DFT results

Within r²SCAN+U, the calcium manganese oxide CaMnO<sub>2</sub> (space group No. 227) is found to have an electron density of states mass of 0.38 m_e, an effective density of conduction states at 300 K of 5.8e+18 per cm³, a distance to the next conduction band of its spin of 0.19 eV, a hole mass of 2.3 m_e, a hole density of states mass of 8.8 m_e and an effective density of valence states at 300 K of 6.5e+20 per cm³. Within r²SCAN+rVV10, Ba3Sn2O7 (space group Cmmm) is found to have an electron density of states mass of 0.34 m_e, an effective density of conduction states at 300 K of 4.9e+18 per cm³, a distance to the next conduction band of 1.70 eV, a hole mass of 2.6 m_e, a hole density of states mass of 3.5 m_e and an effective density of valence states at 300 K of 1.6e+20 per cm³. C<sub>14</sub>H<sub>13</sub>BrN<sub>2</sub>PdS (space group No. 2) was studied in r²SCAN+rVV10, where its electron density of states mass equals 9.2 m_e, its effective density of conduction states at 300 K equals 7e+20 per cm³, its distance to the next conduction band equals 0.07 eV, its hole mass equals 6.7 m_e, its hole density of states mass equals 6.5 m_e and its effective density of valence states at 300 K equals 4.2e+20 per cm³. Ba4 Ni1 O8 Sb1 (space group No. 65) was studied in r²SCAN+U, where its electron density of states mass equals 3.7 m_e, its effective density of conduction states at 300 K equals 1.8e+20 per cm³, its distance to the next conduction band of its spin equals 1.93 eV, its hole mass equals 3.2 m_e, its hole density of states mass equals 8.0 m_e and its effective density of valence states at 300 K equals 5.7e+20 per cm³. Ba2 Se1 Te1 (space group No. 123) was studied in r²SCAN+rVV10, where its electron density of states mass equals 0.66 m_e, its effective density of conduction states at 300 K equals 1.3e+19 per cm³, its distance to the next conduction band equals 0.00 eV, its hole mass equals 0.69 m_e, its hole density of states mass equals 1.6 m_e and its effective density of valence states at 300 K equals 5e+19 per cm³. Within r²SCAN+U, F2 Fe1 O2 Sb1 (space group No. 15) is found to have an electron density of states mass of 7.4 m_e, an effective density of conduction states at 300 K of 5.1e+20 per cm³, a distance to the next conduction band of its spin of 0.00 eV, a hole mass of 1.8 m_e, a hole density of states mass of 3.7 m_e and an effective density of valence states at 300 K of 1.8e+20 per cm³. Br3 Ca2 Cl4 Cs3 (space group No. 71) was studied in r²SCAN+rVV10, where its electron density of states mass equals 0.45 m_e, its effective density of conduction states at 300 K equals 7.5e+18 per cm³, its distance to the next conduction band equals 0.18 eV, its hole mass equals 5.0 m_e, its hole density of states mass equals 8.7 m_e and its effective density of valence states at 300 K equals 6.5e+20 per cm³. Se4 Te3 Y4 (space group No. 12) was studied in r²SCAN+rVV10, where its electron density of states mass equals 1.4 m_e, its effective density of conduction states at 300 K equals 4.1e+19 per cm³, its distance to the next conduction band equals 0.41 eV, its hole mass equals 0.73 m_e, its hole density of states mass equals 1.4 m_e and its effective density of valence states at 300 K equals 4.3e+19 per cm³. the strontium silver cobalt fluoride SrAgCoF<sub>6</sub> (space group No. 102) was studied in r²SCAN+U, where its electron density of states mass equals 28 m_e, its effective density of conduction states at 300 K equals 3.7e+21 per cm³, its distance to the next conduction band of its spin equals 0.00 eV, its hole mass equals 6.1 m_e, its hole density of states mass equals 12 m_e and its effective density of valence states at 300 K equals 1e+21 per cm³. Ge2 In1 O8 Ta1 (space group No. 119) was studied in DFT (r2SCAN), where its electron density of states mass equals 0.37 m_e, its effective density of conduction states at 300 K equals 5.7e+18 per cm³, its distance to the next conduction band equals 0.53 eV, its hole mass equals 3.1 m_e, its hole density of states mass equals 12 m_e and its effective density of valence states at 300 K equals 1e+21 per cm³. Within r²SCAN+rVV10, Bi1 Rb1 S1 Se1 (space group No. 160) is found to have an electron density of states mass of 0.34 m_e, an effective density of conduction states at 300 K of 5e+18 per cm³, a distance to the next conduction band of 1.32 eV, a hole mass of 1.4 m_e, a hole density of states mass of 11 m_e and an effective density of valence states at 300 K of 9.4e+20 per cm³. Within DFT (r2SCAN), F1 La1 S1 (space group No. 187) is found to have an electron density of states mass of 0.46 m_e, an effective density of conduction states at 300 K of 7.8e+18 per cm³, a distance to the next conduction band of 1.69 eV, a hole mass of 1.4 m_e, a hole density of states mass of 2.4 m_e and an effective density of valence states at 300 K of 9.4e+19 per cm³. C6 Fe1 N6 Pb2 (space group No. 147) was studied in r²SCAN+rVV10, where its electron density of states mass equals 6.6 m_e, its effective density of conduction states at 300 K equals 4.2e+20 per cm³, its distance to the next conduction band equals 0.01 eV, its hole mass equals 5.4 m_e, its hole density of states mass equals 15 m_e and its effective density of valence states at 300 K equals 1.4e+21 per cm³. Within DFT (r2SCAN), the gadolinium rhenium oxide Gd<sub>2</sub>ReO<sub>5</sub> (space group No. 85) is found to have an electron density of states mass of 1.2 m_e, an effective density of conduction states at 300 K of 3.2e+19 per cm³, a distance to the next conduction band of its spin of 0.21 eV, a hole mass of 2.7 m_e, a hole density of states mass of 4.5 m_e and an effective density of valence states at 300 K of 2.4e+20 per cm³. cubic HfO<sub>2</sub> was studied in DFT (r2SCAN), where its electron density of states mass equals 1.9 m_e, its effective density of conduction states at 300 K equals 6.5e+19 per cm³, its distance to the next conduction band equals 1.54 eV, its hole mass equals 0.73 m_e, its hole density of states mass equals 2.8 m_e and its effective density of valence states at 300 K equals 1.2e+20 per cm³. Within DFT (r2SCAN), the praseodymium cadmium phosphide PrCd<sub>3</sub>P<sub>3</sub> (space group No. 194) is found to have an electron density of states mass of 1.5 m_e, an effective density of conduction states at 300 K of 4.5e+19 per cm³, a distance to the next conduction band of 0.00 eV, a hole mass of 0.45 m_e, a hole density of states mass of 0.77 m_e and an effective density of valence states at 300 K of 1.7e+19 per cm³.